Simulation summary

## amorphous HfO2 with 6.7 OH/nm², reaction [C4H9S]* + HfCp(OMe)3 → OMe* + [C4H9S]Hf(C5H5)(OMe)2 (HfCp(OMe)3 = (cyclopentadienyl)trimethoxohafnium) at a full inhibitor layer of butanethiol (bound by BuSH + OH* → C4H9S* + H2O; 3.3 per nm²), 1.19 nm² supercell, gas pressure 10 Pa
transition-state theory on optB88-vdW//r2SCAN+rVV10 results
remark: not checked against measurements; from a constrained structure, not a true saddle; one patch of a glass that a learned potential made; with estimated vibrations
Arrhenius activation energy of the reaction from the adsorbed state (250 °C): 0.35 eV
log10 of the rate constant of the reaction from the adsorbed state in s⁻¹ (250 °C): 3.9
log10 of the reaction probability per collision (250 °C): -6.3

## hexagonal La2O3(0001) surface with a hydroxyl density of 10.0 OH/nm², reaction MoCl5 → MoCl4* + Cl*, 1.20 nm² supercell, gas pressure 10 Pa
transition-state theory on rev-vdW-DF2//r2SCAN+rVV10 results
remark: this method missed its lab check on sticking probabilities; a higher saddle may lie on the way; a lower path may exist; includes a rearrangement of the surface; other bonds change too; the slab has a lower form; the surface has many forms, and lower ones may exist
Arrhenius activation energy of the reaction from the adsorbed state (250 °C): 0.35 eV
log10 of the rate constant of the reaction from the adsorbed state in s⁻¹ (250 °C): 10.0
log10 of the forward rate per site in s⁻¹, ignoring the reverse reaction (250 °C): 4.1

## bare Ru(0001), reaction Co(iPr-amd)2 → C16H33CoN4* + H* (by C-H scission; Co(iPr-amd)2 = bis(N,N'-diisopropylacetamidinato)cobalt), 1.57 nm² cell, gas at 10 Pa
transition-state theory on r2SCAN+rVV10 results
remark: this method missed its lab check on sticking probabilities; the adsorbed molecule has a nearly broken bond
Arrhenius activation energy of the reaction from the adsorbed state (250 °C): 0.33 eV
log10 of the prefactor of the reaction from the adsorbed state in s⁻¹ (250 °C): 13.0
log10 of the rate constant of the reaction from the adsorbed state in s⁻¹ (250 °C): 9.9

## bare TiN(100), reaction Ru(tmm)(CO)3 → Ru(tmm)(CO)2* + CO* (Ru(tmm)(CO)3 = tricarbonyl(trimethylenemethane)ruthenium) at a full inhibitor layer of p-toluidine (bound by toluidine → C7H8N* + ½ H2; 5.6 per nm²), 1.78 nm² cell, gas at 10 Pa
transition-state theory on r2SCAN+rVV10 results
remark: not checked against measurements; a surface atom is drawn up, over an unknown barrier; from a constrained structure, not a true saddle; its electronic state is in doubt; with estimated vibrations
Arrhenius activation energy of the reaction from the adsorbed state (250 °C): 6.43 eV
log10 of the prefactor of the reaction from the adsorbed state in s⁻¹ (250 °C): 11.3
log10 of the rate constant of the reaction from the adsorbed state in s⁻¹ (250 °C): -50.6
log10 of the reaction probability per collision (250 °C): -65.6

## dehydrated amorphous SiO2 with 1.4 free OH groups per nm² and strained, exposed Si atoms, reaction Ru(EtCp)2 → RuC14H17* + H* (Ru(EtCp)2 = bis(ethylcyclopentadienyl)ruthenium) at a full inhibitor layer of butanethiol (bound by BuSH → C4H9S* + H*; 0.7 per nm²), 1.45 nm² supercell, gas pressure 10 Pa
transition-state theory on ωB97M-V//r2SCAN+rVV10 results
remark: not checked against measurements; from a constrained structure, not a true saddle; one patch of a glass that a learned potential made; the slab has a lower form; with estimated vibrations
Arrhenius activation energy of the reaction from the adsorbed state (250 °C): 2.29 eV
log10 of the rate constant of the reaction from the adsorbed state in s⁻¹ (250 °C): -11.0
log10 of the reverse rate constant in s⁻¹ (250 °C): 1.2
log10 of the forward rate per site in s⁻¹, ignoring the reverse reaction (250 °C): -15.9

## w-CoO(0001) with a bridging OH density of 5.7 × 10¹⁴ cm⁻² (Co native oxide model), reaction O-H* + HfCl4 → O-HfCl3* + HCl at a full inhibitor layer of 3-hexyne (bound by hexyne + H* → C6H11*; 2.8 per nm²), less one molecule per cell,, 1.40 nm² supercell, gas pressure 10 Pa
transition-state theory on HSE06-D3(BJ)//r2SCAN+rVV10 results
remark: not checked against measurements; from a constrained structure, not a true saddle; the products lie above the transition state; with estimated vibrations
Arrhenius activation energy of the reaction from the adsorbed state (250 °C): 1.15 eV
log10 of the rate constant of the reaction from the adsorbed state in s⁻¹ (250 °C): 2.0
log10 of the reaction probability per collision (250 °C): 0.0

## OH-covered Cu2O(100) (5.6 bridging OH per nm²), a model for native Cu oxide, reaction C2H5O* + H2O → EtOH + OH* at a full inhibitor layer of ethanol (bound by EtOH + OH* → C2H5O* + H2O; 5.6 per nm²), 1.43 nm² supercell, gas pressure 10 Pa
transition-state theory on optB88-vdW//r2SCAN+rVV10 results
remark: r2SCAN+rVV10 missed its lab check on layers' densities and losses
Arrhenius activation energy of the reaction from the adsorbed state (250 °C): 0.80 eV
log10 of the rate constant of the reaction from the adsorbed state in s⁻¹ (250 °C): 4.2
log10 of the reverse rate constant in s⁻¹ (250 °C): 9.6
log10 of the reaction probability per collision (250 °C): -10.8

## dimerized (100) face of Si0.5Ge0.5 (2×1 reconstruction, every dimer atom singly Cl-terminated), reaction Cl* + SiH3Cl → H* + SiH2Cl2, 1.22 nm² supercell, gas pressure 10 Pa
transition-state theory on optB88-vdW//r2SCAN+rVV10 results
remark: r2SCAN+rVV10 missed its lab check on sticking probabilities; one random arrangement of the alloy
Arrhenius activation energy of the reaction from the adsorbed state (250 °C): 1.35 eV
log10 of the rate constant of the reaction from the adsorbed state in s⁻¹ (250 °C): -2.0
log10 of the reverse rate constant in s⁻¹ (250 °C): 0.6
log10 of the reaction probability per collision (250 °C): -15.2

## pristine Co(0001), reaction MoCl5 → MoCl5* (between the inhibitors) at a full inhibitor layer of butanal (bound by butanal → C4H7O* + ½ H2; 6.1 per nm²), less one molecule per cell,, 1.47 nm² supercell, gas pressure 10 Pa
transition-state theory on rev-vdW-DF2//r2SCAN+rVV10 results
remark: not checked against measurements; from a constrained structure, not a true saddle; the adsorbed precursor is ionized, so this holds only at about one per cell; the inhibitors move aside, over an unknown barrier; the reference layer relaxed to a lower form; the top may be a constrained point on the way into the layer; with estimated vibrations
Arrhenius activation energy of the reaction from the adsorbed state (400 °C): 0.63 eV
log10 of the rate constant of the reaction from the adsorbed state in s⁻¹ (400 °C): 7.8
log10 of the forward rate per site in s⁻¹, ignoring the reverse reaction (400 °C): 2.0

## pristine Cu(111), reaction Ru(EtCp)2 → C14H17Ru* + H* (by C-H scission; Ru(EtCp)2 = bis(ethylcyclopentadienyl)ruthenium) at a full inhibitor layer of imidazole (bound by imidazole → C3H3N2* + ½ H2; 6.1 per nm²), less one molecule per cell,, 1.48 nm² supercell, gas pressure 10 Pa
transition-state theory on r2SCAN+rVV10 results
remark: not checked against measurements; with estimated vibrations
Arrhenius activation energy of the reaction from the adsorbed state (250 °C): 1.99 eV
log10 of the prefactor of the reaction from the adsorbed state in s⁻¹ (250 °C): 13.9
log10 of the rate constant of the reaction from the adsorbed state in s⁻¹ (250 °C): -5.3
log10 of the reverse rate constant in s⁻¹ (250 °C): 3.0
log10 of the reaction probability per collision (250 °C): -17.1

## amorphous Si3N4 with 4.3 NH2 and 4.3 NH per nm², reaction N-H* + Mn(EtCp)2 → N-Mn(EtCp)* + EtCpH (Mn(EtCp)2 = bis(ethylcyclopentadienyl)manganese), 1.16 nm² cell, gas at 10 Pa
transition-state theory on r2SCAN+rVV10 results
remark: this method missed its lab check on sticking probabilities; crowded by its periodic images; includes a change of spin, on which the methods differ by about 1 eV; its edge-sharing tetrahedra may be unusually reactive; one patch of a glass that a learned potential made; the slab has a lower form
Arrhenius activation energy of the reaction from the adsorbed state (250 °C): 0.73 eV

## (110) face of tungsten with a half monolayer of atomic oxygen adsorbed in threefold hollow positions (2×1 periodicity), reaction MoO2Cl2 → MoOCl2* + O* at a full inhibitor layer of aniline (bound by aniline → C6H6N* + ½ H2; 3.5 per nm²), 1.70 nm² supercell, gas pressure 10 Pa
transition-state theory on rev-vdW-DF2//r2SCAN+rVV10 results
remark: not checked against measurements; from a constrained structure, not a true saddle; the top may be a constrained point on the way into the layer; with estimated vibrations
Arrhenius activation energy of the reaction from the adsorbed state (400 °C): 1.04 eV
log10 of the rate constant of the reaction from the adsorbed state in s⁻¹ (400 °C): 4.0
log10 of the reverse rate constant in s⁻¹ (400 °C): 6.3
log10 of the forward rate per site in s⁻¹, ignoring the reverse reaction (400 °C): -6.9

## model Ru native oxide: disordered RuO2 overlayer on Ru(0001), 3.8 OH per nm², reaction O-H* + Ti(NMe2)4 → O-Ti(NMe2)3* + HNMe2 (Ti(NMe2)4 = tetrakis(dimethylamido)titanium), 1.57 nm² supercell, gas pressure 10 Pa
transition-state theory on rev-vdW-DF2//r2SCAN+rVV10 results
remark: this method missed its lab check on sticking probabilities; a structure isn't fully relaxed; includes a change of the surface's moments; includes a rearrangement of the surface; its electronic state is in doubt; one patch of a glass that a learned potential made
Arrhenius activation energy of the reaction from the adsorbed state (250 °C): 0.35 eV
log10 of the rate constant of the reaction from the adsorbed state in s⁻¹ (250 °C): 9.0

## rutile SnO2(110) terminated by 4.7 terminal and 4.7 bridging OH groups per nm², reaction O-H* + MoCl5 → O-MoCl4* + HCl at a full inhibitor layer of (dimethylamino)trimethylsilane (bound by SiMe3(NMe2) + H* → SiC3H9* + C2H7N; 2.3 per nm²), 1.29 nm² supercell, gas pressure 10 Pa
transition-state theory on rev-vdW-DF2//r2SCAN+rVV10 results
remark: not checked against measurements; a higher saddle may lie on the way; from a constrained structure, not a true saddle; sensitive to the slab's thickness; with estimated vibrations
Arrhenius activation energy of the reaction from the adsorbed state (400 °C): 2.13 eV
log10 of the rate constant of the reaction from the adsorbed state in s⁻¹ (400 °C): -3.8
log10 of the reaction probability per collision (400 °C): -18.9

## bare W-terminated (0001) WC, reaction Ru(tmm)(CO)3 → Ru(tmm)(CO)2* + CO* (Ru(tmm)(CO)3 = tricarbonyl(trimethylenemethane)ruthenium) at a full inhibitor layer of (dimethylamino)trimethylsilane (bound by SiMe3(NMe2) → SiC4H12N* + CH3*; 1.1 per nm²), 0.88 nm² supercell, gas pressure 10 Pa
transition-state theory on r2SCAN+rVV10 results
remark: not checked against measurements; with estimated vibrations
Arrhenius activation energy of the reaction from the adsorbed state (250 °C): 0.21 eV
log10 of the prefactor of the reaction from the adsorbed state in s⁻¹ (250 °C): 13.1
log10 of the rate constant of the reaction from the adsorbed state in s⁻¹ (250 °C): 11.0
log10 of the reverse rate constant in s⁻¹ (250 °C): 8.5
log10 of the forward rate per site in s⁻¹, ignoring the reverse reaction (250 °C): 4.2

## Si(100)-(2×1), with one NH2 and one H on each dimer, and every NH2 on the same side of the row, reaction Si-H* + MoCl5 → Si-Cl* + MoHCl4 at a full inhibitor layer of butanethiol (bound by BuSH + NH2* → C4H9S* + NH3; 3.4 per nm²), less one molecule per cell,, 1.18 nm² cell, gas at 10 Pa
transition-state theory on rev-vdW-DF2//r2SCAN+rVV10 results
remark: not checked against measurements; an electron may have moved between the precursor and the surface; with estimated vibrations
Arrhenius activation energy of the reaction from the adsorbed state (400 °C): 0.95 eV
log10 of the rate constant of the reaction from the adsorbed state in s⁻¹ (400 °C): 6.3
log10 of the reverse rate constant in s⁻¹ (400 °C): 9.3
log10 of the reaction probability per collision (400 °C): -3.9

## amorphous Al2O3 with 7.2 OH/nm², reaction O-H* + MoO2Cl2 → O-MoO2Cl* + HCl at a full inhibitor layer of (dimethylamino)dimethyl(octyl)silane (bound by SiMe2(nOct)(NMe2) + H* → SiC10H23* + C2H7N; 2.7 per nm²), 1.11 nm² supercell, gas pressure 10 Pa
transition-state theory on ωB97M-V//r2SCAN+rVV10 results
remark: not checked against measurements; an unconfirmed saddle; one patch of a glass that a learned potential made; the slab has a lower form; with estimated vibrations
Arrhenius activation energy of the reaction from the adsorbed state (400 °C): 1.13 eV
log10 of the rate constant of the reaction from the adsorbed state in s⁻¹ (400 °C): 2.3
log10 of the reaction probability per collision (400 °C): -10.3

## amorphous Ta2O5 with 4.7 OH per nm², carrying the product of O-H* + Mo(NMe2)4 → O-Mo(NMe2)3* + HNMe2 (with further changes of bonds), reaction Mo(NMe2)2(NMe2·H)* + H2 → MoH(NMe2)(NMe2·H)* + HNMe2, 1.27 nm² cell, gas at 10 Pa
transition-state theory on HSE06-D3(BJ)//r2SCAN+rVV10 results
remark: not checked against measurements; one patch of a glass that a learned potential made; the precursor's own reaction is doubtful; the slab has a lower form
Arrhenius activation energy of the reaction from the adsorbed state (250 °C): 1.09 eV
log10 of the rate constant of the reaction from the adsorbed state in s⁻¹ (250 °C): 0.6
log10 of the reverse rate constant in s⁻¹ (250 °C): 4.0
Arrhenius activation energy of desorption of the gaseous product (250 °C): 0.64 eV
log10 of the rate constant of desorption of the gaseous product in s⁻¹ (250 °C): 11.3
log10 of the reaction probability per collision (250 °C): -12.1

## clean TiSi2(001) with the C54 structure, reaction C6H9* + H2O → hexyne + OH* at a full inhibitor layer of 3-hexyne (bound by hexyne → C6H9* + H*; 2.6 per nm²), 1.57 nm² supercell, gas pressure 10 Pa
transition-state theory on optB88-vdW//r2SCAN+rVV10 results
remark: r2SCAN+rVV10 missed its lab check on layers' densities and losses; the slab has a lower form; with estimated vibrations
Arrhenius activation energy of the reaction from the adsorbed state (250 °C): 0.19 eV
log10 of the rate constant of the reaction from the adsorbed state in s⁻¹ (250 °C): 10.0
log10 of the reverse rate constant in s⁻¹ (250 °C): 4.4
Arrhenius activation energy of desorption of the gaseous product (250 °C): 1.72 eV
log10 of the rate constant of desorption of the gaseous product in s⁻¹ (250 °C): 2.8
log10 of the reaction probability per collision (250 °C): -6.0

## pristine Pt(111), reaction [C6H7N]* + Ru(tmm)(CO)3 → [C6H7N]Ru(tmm)(CO)2* + CO (Ru(tmm)(CO)3 = tricarbonyl(trimethylenemethane)ruthenium) at a full inhibitor layer of aniline (bound by aniline → aniline*; 1.8 per nm²), 1.67 nm² supercell, gas pressure 10 Pa
transition-state theory on optB88-vdW//r2SCAN+rVV10 results
remark: not checked against measurements; a spectator ligand has slipped on or left its metal; an unconfirmed saddle; with estimated vibrations
Arrhenius activation energy of the reaction from the adsorbed state (250 °C): 0.62 eV
log10 of the rate constant of the reaction from the adsorbed state in s⁻¹ (250 °C): 5.7
log10 of the forward rate per site in s⁻¹, ignoring the reverse reaction (250 °C): -1.2

## bare Mo(110), reaction [C4H9S]* + Si(NCO)4 → NCO* + [C4H9S]Si(NCO)3 at a full inhibitor layer of butanethiol (bound by BuSH → C4H9S* + ½ H2; 5.9 per nm²), 1.54 nm² cell, gas at 10 Pa
transition-state theory on r2SCAN+rVV10 results
remark: not checked against measurements; from a constrained structure, not a true saddle; the top may be a constrained point on the way into the layer; with estimated vibrations
Arrhenius activation energy of the reaction from the adsorbed state (250 °C): 2.13 eV
log10 of the prefactor of the reaction from the adsorbed state in s⁻¹ (250 °C): 7.6
log10 of the rate constant of the reaction from the adsorbed state in s⁻¹ (250 °C): -13.0
log10 of the reverse rate constant in s⁻¹ (250 °C): 3.9
log10 of the reaction probability per collision (250 °C): -26.9

## pristine Rh(111), reaction SiMe3(NMe2) → C5H14NSi* + H* (by C-H scission; SiMe3(NMe2) = (dimethylamino)trimethylsilane), 0.99 nm² supercell, gas pressure 10 Pa
transition-state theory on rev-vdW-DF2//r2SCAN+rVV10 results
remark: this method missed its lab check on sticking probabilities; its electronic state is in doubt; r2SCAN+rVV10's magnetism here may be an artefact; with estimated vibrations
Arrhenius activation energy of the reaction from the adsorbed state (250 °C): 0.29 eV
log10 of the rate constant of the reaction from the adsorbed state in s⁻¹ (250 °C): 9.6
log10 of the reverse rate constant in s⁻¹ (250 °C): 4.9
log10 of the reaction probability per collision (250 °C): 0.0

## amorphous MoO3 with 4.1 OH per nm² (a model of molybdenum's native oxide), carrying the product of O-H* + Ru(tmm)(CO)3 → O-Ru(CO)3(tmm·H)*, reaction Ru(CO)3(tmm·H)* + H2 → RuH(CO)3* + tmm·H2, 1.46 nm² supercell, gas pressure 10 Pa
transition-state theory on r2SCAN+rVV10 results
remark: not checked against measurements; one patch of a glass that a learned potential made
Arrhenius activation energy of the reaction from the adsorbed state (250 °C): 1.35 eV
log10 of the prefactor of the reaction from the adsorbed state in s⁻¹ (250 °C): 10.3
log10 of the rate constant of the reaction from the adsorbed state in s⁻¹ (250 °C): -2.7
log10 of the reverse rate constant in s⁻¹ (250 °C): -1.8
Arrhenius activation energy of desorption of the gaseous product (250 °C): 0.73 eV
log10 of the prefactor of desorption of the gaseous product in s⁻¹ (250 °C): 17.2